Calculated properties

CoPt2Ni2 intermetallic [#107], Pb dopant on a Pt site (next to 4 Co, 4 Ni and 4 Pt), 1 in 10 by SOGGA11 => near-Fermi-level density of states (DOS, window half-width ≈ 0.4 eV) 1.421 states/eV per atom, spin polarization near EF -44.07 %, cell spin magnetic moment 16.66 Bohr magnetons, largest atomic spin magnetic moment 1.799 Bohr magnetons
sodium bismuth fluoride (NaBiF6) [#148] by DSH (remark: doubtful) => computed largest spacing between adjacent energy levels near the Fermi level 9.298 eV